Calculated properties

We ran r2SCAN on r2SCAN+rVV10 geometries on a surface Ru atom (bonded to 2 H and 9 Ru, and to O of the adsorbate; level with the adsorbate-free surface's top heavy atom; one of 2 alike) beside reacted Co(CO)3(NO) (turned into C3HCoNO4 (with H from the slab, on H and Ru)) on Ru(0001) with 1 ML of H in fcc sites (coverage 0.99 per nm²) (remark: other products may be lower) and found that its ground-state Bader charge of Ru is 0.28 e and its Bader charge of Ru with the core hole (hole charge included) is -0.04 e.